Computed values

r2SCAN+rVV10 gives a gain peak (mostly the O-H stretch of OH bonded to two Zr) in the infrared difference spectrum (after less before, reacting groups only, field normal to the surface, 20 cm-1 line width) of the step O-H* + MoO2Cl2 → O-MoO2Cl* + HCl on hydroxylated m-ZrO2(001) (7.5 μ-OH per nm²) (1.1 nm² supercell) (remark: such values missed their lab check in r2SCAN+rVV10; the product may have lower forms) a band position (harmonic approximation) of 3830 1/cm.
rev-vdW-DF2 gives the band of the bend of OH bonded to Ga and In (the higher in wavenumber of 2 such; one mode per cell) at the reacting site after the step O-H* + O-Si(SiCl3)Cl2* → (O)2Si(SiCl3)Cl* + HCl (earlier: Si2Cl6 binds at O-H and loses Cl as HCl; SiCl3 = trichlorosilyl) on InGaZnO4 (amorphous, surface OH: 6.9 nm⁻²) (1.2 nm² supercell) (remark: such values missed their lab check in r2SCAN+rVV10; one small patch, and a learned potential made the glass; the product may have lower forms) a band position (harmonic approximation) of 948 1/cm.